compound, space group, theory, calculated band gap [eV]
MoCrFe4, F-43m, r²SCAN, 0.00
CrGeSe₄, "C2/m, no. 12", HSE, 0.00
K₂ReI₂Br₄, "C2/m, no. 12", HSE, 2.64
V₆NiAu, "Pm-3, no. 200", r²SCAN, 0.00